Calculated properties

MoS2, recoiling S atom, 2H polytype, bonded to 3 Mo, 150-atom cell at 0 K, at r2SCAN+rVV10's lattice, kicked along [-1 0.04 0.96 0.42], 4° from pointing at a bonded neighbour, on a line that passes 0.2 Å from the Mo atom 2.4 Å ahead, one trajectory after a recoil of 24.8 eV by r²SCAN (remark: not checked against measurements) → maximum potential energy along the trajectory relative to the perfect crystal 19.99 eV
SiH3N(CH3)2/Si-terminated CoSi2(111) with an Co precoverage of 5.4 nm⁻², cell cross-section 1.12 nm^2 by rev-vdW-DF2 (remark: an adsorbed state may be short-lived; it may split as it lands) → net atoms-in-molecules (AIM) charge of the adsorbate 0.02 e, ΔWF on adsorption -0.43 eV, highest unscaled harmonic adsorbate frequency ω_max 3032 1/cm
monoclinic HfO2 (space group P21/c), pair made of Ba on the Hf site and the H interstitial, N↑ − N↓ equivalent to 1 μB at q = 0 and 0 μB at q = -1, higher-lying local minimum at q = -1 by DD-r2SCAN (remark: one charge is never the lowest (negative U); the host also self-traps holes; from an extrapolated curve; such barriers missed their lab check, and real ones can be far lower) → E_b,p (classical, CC diagram, q = -1 before capture) 0.09 eV
cubic RuAl (space group Pm-3m), free-standing 4.01 nm thick (110) film, conduction along [1-10] at 300 K, 19 atomic planes thick by RPBE on rescaled r2SCAN geometries (remark: not checked against measurements; a slightly lower magnetic state may exist) → ballistic conductance per unit width 50.2 G₀/nm, ballistic conductance normalised to cross-sectional area 0.958 ×10¹⁵ S/m², ballistic conductance per unit area normalised by its bulk value 0.722, conductivity ratio σ/σ_bulk assuming equal, constant relaxation times 0.590
hydroxylated α-cristobalite SiO2(101) (single silanols, 4.9 OH/nm²), Ga atom (in ClGa; bonded to Cl, and to 2 O of the surface) of the adsorbed product of the step O-GaCl2* + H → O-GaCl* + HCl (earlier: GaCl3 monomer binds at O-H and loses Cl as HCl), adsorption density 0.61 nm⁻² by r2SCAN ΔSCF on r2SCAN+rVV10 geometries (remark: its lab check passed, but had no case like this; its calibration, in a metal, may not carry over; the product may have lower forms; about the mean of a spin-split line) → Ga 2p3/2 BE (vs. E_vac of the adsorbate-free surface, one-point calibration to experiment) 1124.22 eV
Si(110) surface capped with one H per outermost atom and then modified by adding HCl at an areal density of 0.8 nm⁻², recoil ejection of Cl from the surface, one trajectory with 5.128 eV imparted along the outward normal to Cl lying 0.85 Å below the uppermost atom and held to the surface by 1 Cl-Si bond, 1.25 nm² surface cell at 0 K by r2SCAN molecular dynamics → peak retarding force on the recoiling chlorine atom 2.33 eV/Å, upward displacement of the Cl atom at maximum force 0.69 Å, emission angle with respect to the normal at the moment the chlorine escapes the surface 27 degrees, parallel kinetic energy E_∥ of Cl on clearing the surface 0.15 eV, kinetic energy of the substrate when Cl clears the surface 0.31 eV, maximum substrate atom displacement at the moment of Cl escape 0.34 Å
thermal ALD of ZrAl3 on Al-terminated D023-ZrAl3(110) from Zr(CH3O)(MeCp)2(CH3), then Al(CH3)3, doses: 10 Pa for 2 s then 100 Pa for 10 s, with 5 s purges by a mean-field microkinetic model on RPBE//rev-vdW-DF2 (worse than guessing on published processes) (remark: this model missed its lab check; the model has no sink for the precursor's carbon, so any that stays limits growth; no growth of ZrAl3; that may be false, as this functional puts deposition too far uphill) → net Al growth per cycle at 100 °C 0.00 atoms/nm², net Zr growth per cycle at 100 °C 0.00 atoms/nm²
CH3CH2OH* → CH3CHOH* + H* on Ru(0001) at a precoverage of 1.3 COD per nm², 1.59 nm² cell, cod: 1,5-cyclooctadiene by harmonic transition-state theory on RPBE//rev-vdW-DF2 (remark: any barrier to entering the layer is left out) → log10 of the reactive uptake coefficient at 300 °C, excluding site blocking by the layer -13.0
reaction Ir(MeCp)(cod)* → Ir(cod)* + (MeCp)* on Ir(211) precovered with 5.5 H per nm², 1.82 nm² cell, cod: 1,5-cyclooctadiene by harmonic transition-state theory on r2SCAN+rVV10//rev-vdW-DF2 (remark: the same calculation in rev-vdW-DF2 missed its lab check on clean surfaces' barriers; an adsorbate's ring lies on the surface, and has nearly left its metal; may be too fast, as any rise to the separated fragments isn't counted) → log10 of the rate constant of the forward reaction in s⁻¹ at 200 °C 12.4, log10 of the rate constant of the forward reaction in s⁻¹ at 300 °C 12.4, log10 of the rate constant of the forward reaction in s⁻¹ at 400 °C 12.4
amorphous ternary oxide containing gallium and zinc in a mole ratio of 5 to 1, O atom (neighbours Ga at 1.82 Å (which has 4 O), Ga at 1.84 Å (4 O), Zn at 1.99 Å (4 O)), pristine, quenched model 5, 1 eV broadening, energies calibrated against the measured ZnO peak by r2SCAN with a full core hole (remark: such values missed their lab check; a learned potential made the glass) → photon energy at which the O K-edge absorption cross section first reaches 0.25 Mb 532.93 eV, O K-edge XAS centroid (528–548 eV) 538.78 eV, energy of the 1st of 3 peaks in the oxygen K-edge X-ray absorption spectrum 536.9 eV, position of the 2nd of 3 oxygen K-edge absorption peaks 541.7 eV, E_peak (O K-edge absorption, peak 3 of 3) 545.0 eV
alpha-Al2O3 (space group R-3c), Os on the Al site, charge -2, spin 1/2, about C1 symmetry, nucleus: Os with 6 O at 2.08 to 2.39 Å, part of the defect and with the most spin by DD-PBE0 on HSE06 geometries (remark: transition-metal guests' couplings missed their lab check; this charge is never the stable one; the orbital term is left out, and may be large; the isotropic part lacks core polarization) → b(¹⁸⁹Os) (with A∥ = a + 2b) 49.1 MHz
bare amorphous InGaZnO4, one impact of a neutral 15 eV Ar atom, incident along the normal, aimed at a point 0.1 Å from the highest In atom, on a line that passes 1.69 Å from O at the top and 0.10 Å from In 1.2 Å below the top, slab at 0 K, at the moment of the greatest force on the projectile by r²SCAN (remark: not checked against measurements; one trajectory, not a mean; a learned potential made the glass) → potential energy change ΔE_pot from the resting slab and far-off projectile 10.71 eV